1. Li3YSb2 [P-3m1, No. 164], element: Sb: PBEsol, harmonic DFT-PBEsol per-axis ⟨u²⟩^(1/2) of Sb at T = 298 K 0.091 Å
2. hexagonal lithium zinc antimonide [P63mc, No. 186], element: Sb: PBEsol, harmonic DFT-PBEsol per-axis ⟨u²⟩^(1/2) of Sb at T = 298 K 0.101 Å